Computed values

| Crystal | Case | Method | Remark | Harmonic wavenumber [cm-1] |
|---|---|---|---|---|
| Q³ α-cristobalite SiO2(101) surface (4.9 SiOH nm⁻²) | band of the O-H stretch of hydrogen-bonded OH bonded to Si (one mode per cell) at the reacting site after the step O-MoOCl3* + H2O → O-MoOCl2(OH)* + HCl (earlier: MoOCl4 binds at O-H and loses Cl as HCl), 1.6 nm² cell | PBEsol | such values missed their lab check in r2SCAN+rVV10; the product may have lower forms | 3257 |